Calculated properties

Within PET-MAD, on structures that it relaxed and DFT didn't, the (001) surface of Zr2RuPtAs2 (space group P21/m) (remark: on (001), nearest to Zr) is found to have a co-adsorption energy of neighbouring N2 fragments from a machine-learning interatomic potential at its own optimised geometries of -0.57 eV.

The (221) face of cubic LiLa3 (space group No. 221) was studied in PBE, where its surface energy γ equals 0.73 J m⁻².

Within r2SCAN, monoclinic Ba6SrO2(O2)5 (space group No. 8) is found to have a density of 5.58 g cm⁻³, a decomposition energy ΔE_d (compound minus competing phases) of 25 meV/atom and a cohesive energy per atom of 4.76 eV atom⁻¹.

Within HSE06, alpha-HoSF (remark: 4f levels left out) is found to have a calculated minimum vertical gap between the valence and conduction bands of 2.12 eV.